Simulation summary

Compound, System, Functional, Remark, low-temperature edge of the ALD window for temperatures scanned from 50 to 400 °C [°C]
RhCp(C2H4)2/O₃ thermal ALD process for Rh on Rh(111), "doses: 10 Pa for 2 s then 100 Pa for 10 s, with 5 s purges", a mean-field microkinetic model on r²SCAN+rVV10//rev-vdW-DF2 (worse than guessing on published processes), "this model missed its lab check; depends on steps whose barriers are unknown; the model has no sink for the precursor's carbon, so any that stays limits growth; the slab's lower magnetic state isn't used", 200
"thermal ALD of Mo on Mo(110) from Mo(PhEt)2, then O2, then NH3", "doses: 10 Pa for 2 s then 100 Pa for 10 s then 100 Pa for 10 s, with 5 s purges, PhEt: ethylbenzene", a mean-field microkinetic model on rev-vdW-DF2 (worse than guessing on published processes), "this model missed its lab check; the model has no sink for the precursor's carbon, so any that stays limits growth; saturation is unsure, as dense layers rebuild the surface; rests on which adsorbates are assumed to crowd each other; the precursor may go on decomposing, so the real window may end far lower; the film may be impure", 375
"thermal ALD of Ru on Ru(0001) from Ru(dmbd)(CO)3, then HCOOH", "doses: 10 Pa for 2 s then 100 Pa for 10 s, with 5 s purges, dmbd: 2,3-dimethylbutadiene", a mean-field microkinetic model on optB88-vdW//rev-vdW-DF2 (worse than guessing on published processes), "this model missed its lab check; the model has no sink for the precursor's carbon, so any that stays limits growth", 375
"thermal ALD of Ir on Ir(111) from Ir(MeCp)(chd), then O3", "doses: 10 Pa for 2 s then 100 Pa for 10 s, with 5 s purges, chd: 1,3-cyclohexadiene", a mean-field microkinetic model on optB88-vdW//rev-vdW-DF2 (worse than guessing on published processes), "this model missed its lab check; the model has no sink for the precursor's carbon, so any that stays limits growth; saturation is unsure, as dense layers rebuild the surface", 200